First-principles data

hybrid DFT (HSE06) run on ZrAuGa (C2/m) finished: electronic density of states near the Fermi level (within about 0.2 eV) = 0.539 states/eV per atom